Computed values

With r²SCAN, we obtain for polar orthorhombic (Pca21) ZrO2 with Mg on 6.25% of the cation sites and W on 6.25% of the cation sites (zero stress, single Zr28Mg2W2O64 SQS, homogeneous polarization switching via the tetragonal phase) (remark: the same calculation in r2SCAN+rVV10 missed its lab check; real films switch at far lower fields) an ideal coercive field from the steepest point of the switching energy profile, forward of 6.4 MV/cm and an intrinsic Ec from the steepest slope of the path (backward) of 5.4 MV/cm.